First-principles data

alpha-cristobalite SiO₂ (101) surface carrying 4.9 × 10¹⁴ single silanols/cm², band of the Si-O stretch of OH bonded to Si (mixed with the wag of CH2 bonded to C and Ru; motion of the slab's own bonds; the higher in wavenumber of 2 such; one mode per cell) at the reacting site after the step O-H* + Ru(EtCp)(dmpd) → O-Ru(dmpd)* + EtCpH (dmpd = 2,4-dimethylpentadienyl), 1.6 nm² per periodic cell; r2SCAN+rVV10 (remark: such values missed their lab check in r2SCAN+rVV10; the product may have lower forms); harmonic wavenumber: 962 cm-1
α-GaN, complex formed by Mn replacing Ga and a native N interstitial, charge -1, Cs symmetry, local vibrational mode: the 2nd highest of 3; RPBE at r2SCAN's lattice (remark: may lie within the host's longitudinal optical band); harmonic wavenumber: 765 cm-1
hydroxylated (-111)-oriented monoclinic HfO₂ surface with 2.3 × 10¹⁴ terminal and 2.3 × 10¹⁴ bridging OH per cm², band of the O-H stretch of OH bonded to Hf (one mode per cell) at the reacting site after the step O-H* + O-Hf(OH)3* → (O)2Hf(OH)2* + H2O (earlier: HfCl4 binds at O-H and loses Cl as HCl, then H2O replaces the grafted group's Cl with OH, releasing HCl (three times)), 1.3 nm² per periodic cell; PBEsol (remark: such values missed their lab check in r2SCAN+rVV10; the product may have lower forms); harmonic wavenumber: 3817 cm-1
amorphous InGaZnO₄ with 6.9 OH/nm², band of the rock of SiH2 bonded to two O (mixed with the bend of OH bonded to Ga and Si; one mode per cell) at the reacting site after the step O-SiH2(NHtBu)* + H2O → O-SiH2(OH)* + tBuNH2 (earlier: SiH2(NHtBu)2 binds at O-H and loses NHtBu as tBuNH2), 1.2 nm² per periodic cell; PBEsol (remark: such values missed their lab check in r2SCAN+rVV10; one small patch, and a learned potential made the glass; the product may have lower forms); harmonic wavenumber: 640 cm-1
wurtzite AlN (P63mc), O on N's site next to Si on Al's site, charge 0, Cs symmetry, local vibrational mode: the highest of 2, mostly of atoms other than the defect's O and Si, in a phonon gap; RPBE at r2SCAN's lattice (remark: its lab check passed, but had no case like this); harmonic wavenumber: 602 cm-1
hexagonal La₂O₃ (P-3m1, No. 164), complex formed by Si replacing La and a La vacancy, charge -2, C1 but nearly Cs symmetry, local vibrational mode: the 3rd highest of 5; HSE06 at r2SCAN's lattice (remark: its lab check passed, but had no case like this); harmonic wavenumber: 829 cm-1
Si(100)-p(2×2) (clean, buckled dimers), band of the antisymmetric C-H stretch of CH3 bonded to N (the higher in wavenumber of 2 such; 9 modes per cell) at the reacting site after the step HfCp(NMe2)3 → Hf(C5H5)(NMe2)2* + NMe2*, 1.2 nm² per periodic cell; PBEsol (remark: the product may have lower forms); harmonic wavenumber (intensity-weighted mean): 2962 cm-1
diamond-cubic Ge (Fd-3m), Ga on Ge's site next to interstitial O, at the measured lattice, charge -1, C1 but nearly Cs symmetry, local vibrational mode: the highest of 2, an asymmetric Ge-O-Ge stretch; RPBE; harmonic wavenumber (64-site cell, one k-point): 752 cm-1